A Ga atom (bonded to 4 O at 1.83 to 1.90 Å) in a-InGaZnO4 (cooling rate 270 K/ps) (defect-free, quenched sample 1) was studied in HSE06 on r2SCAN geometries (remark: such values missed their lab check; a learned potential made the glass), where its ⁷¹Ga quadrupolar coupling constant C_Q equals 31.4 MHz.